Compound  Space group  System  Theory  Remark  Interaction energy of the pair (negative for attraction) [eV]
Nb₂Si₂₅C₂₇  R3m  widely separated impurity pair  DFT (r2SCAN)  -  -0.150
Ti₈PbO₉ (titanium lead oxide)  R3m  closely spaced dopants  hybrid DFT (HSE06)  doubtful: it includes the strain energy of another functional's geometry  0.005